O2Si in P3121, trigonal, +1.2% biaxial strain in the (0001) plane by PET-OMAD-S (machine-learned potential) -> energy relative to the unstrained structure 0.934 meV/atom, average in-plane stress (tensile positive) 0.957 GPa
PdCrO2 in C2/m, +3% uniaxial strain along [010], other dimensions held by PET-OMat-S (machine-learned potential) (remark: doubtful: it relaxed to a cell whose proportions differ from the given one's by over 8%) -> energy relative to the unstrained structure 6.984 meV/atom, uniaxial stress σ (positive in tension) 6.218 GPa